{"formula": "the gas-phase reaction SbMe2(OH) → SbMe2 + OH", "xc": "a collision-limit estimate on ωB97M(2)//PBE0-D3(BJ)", "remark": "not checked against measurements", "upper limit of log10 k∞ (k∞ in s⁻¹) at 200 °C": -21.3, "upper limit of log10 k∞ (k∞ in s⁻¹) at 300 °C": -14.6, "upper limit of log10 k∞ (k∞ in s⁻¹) at 400 °C": -9.8}
{"formula": "the gas-phase reaction Fe(chd)(CO)3 → Fe(CO)3 + chd", "case": "chd: 1,3-cyclohexadiene", "xc": "a collision-limit estimate on ωB97M-V//PBE0-D3(BJ)", "remark": "not checked against measurements; unsure, as CCSD(T) disagrees", "upper limit of log10 k∞ (k∞ in s⁻¹) at 200 °C": -3.7, "upper limit of log10 k∞ (k∞ in s⁻¹) at 300 °C": 0.7, "upper limit of log10 k∞ (k∞ in s⁻¹) at 400 °C": 3.8}